Ba2LaNbO6 (space group C2/m) | GGA-PBE | calculated smallest direct gap: 3.239 eV
TiGa3 (space group Pm-3m), (111) surface plane, 11.4 Å thick | r²SCAN | work function: 4.3 eV
SnGeBi4Te8 (space group C2/m), nanosheet, number of layers: 2 | LDA | electron affinity: 4.6 eV
Ga3AlAs2P2 (space group P1) | r²SCAN | lattice constant a: 3.935 Å | lattice constant b: 6.812 Å | lattice constant c: 6.814 Å
Ti5Ni2PdSi8 (space group Pm) | WC (remark: doubtful: it includes the strain energy of another functional's geometry) | energy of formation: -0.6 eV/atom
B20 NiSi (space group P213), (110) surface plane, 9.5 Å thick | RPBE | density of states within about 0.2 eV of the Fermi level: 0.408 states/eV per atom
InGa2Al2As5 (space group Cm), zinc at the gallium position (site 1 of 2), on 1 of 6 sublattice sites | GGA-PBEsol | lattice constant a: 7.034 Å | lattice constant b: 4.066 Å | lattice constant c: 16.78 Å | mean distance from the doped site to its 4 nearest neighbours: 2.440 Å | change in volume per atom: -0.420 %
ε-FeSi (space group P213), (001) surface plane, 6.6 Å thick | GGA-PBEsol (remark: doubtful) | surface energy: 2.6 J/m2
InGaSSe (space group R3m) | PBE+D3(BJ) | hole mass (harmonic mean over directions): 0.281 m_e
YCI (space group C2/m), nanosheet, 1 ML | PBE+D3(BJ) | work function: 4.4 eV
Sn2GeSiO8 (space group Cmm2), neutral tin-site vacancy (site 1 of 2), 24-atom simulation cell | GGA-PBEsol | net spin moment of the cell: 3.926 μB | largest spin moment on one atom: 0.530 μB
GeSi2 (space group C2/m), (010) surface plane, H-passivated thin film, t = 7.8 Å | PBE0@PBE | calculated smallest direct gap: 2.536 eV
Li2TaNbO6 (space group R3), neutral niobium on the tantalum site, 40-atom simulation cell | TPSS | calculated widest gap near the Fermi level: 3.641 eV | calculated gap between filled and empty levels: 3.641 eV
Ni2Cu3Al5 (space group P4/mmm), (110) surface, 6.2 Å film | GGA-PBE | surface energy: 1.2 J/m2
Sr2FeH6 (space group Fm-3m), (111) surface plane, 12.9 Å thick | HSE (remark: doubtful) | calculated band gap: 2.8 eV
NbMnGe (space group P-62m), (10-10) surface plane, 5.5 Å thick | GGA-PBE | calculated band gap: 0.0 eV